{"formula": "CaRh2", "sg": "Fd-3m", "xc": "LDA", "density of electronic states g(E) within roughly 0.2 eV on either side of the Fermi level [states/eV per atom]": 1.075}
{"formula": "LaNiCuSi2", "sg": "P4/nmm", "case": "+1.5% biaxial strain in the (001) plane", "xc": "PBEsol", "density of electronic states g(E) within roughly 0.2 eV on either side of the Fermi level [states/eV per atom]": 0.418, "ΔE vs. the undeformed cell [meV/atom]": 4.197, "average in-plane normal stress (+ tensile, − compressive) [GPa]": 2.748}